Computed values

rev-vdW-DF2 predicts that Ta(CH3O)5 adsorbed on the (10-12) facet of TaSi2 with Si as the terminating layer has a shortest bond from adsorbate Ta to surface Si of 2.74 Å, a shortest bond from adsorbate Ta to surface Ta of 2.98 Å, a shortest bond from adsorbate O to surface Si of 1.78 Å, a shortest bond from adsorbate O to surface Ta of 2.18 Å, a longest Ta-O bond length within the adsorbate of 2.26 Å and a longest C-O bond length within the adsorbate of 1.45 Å.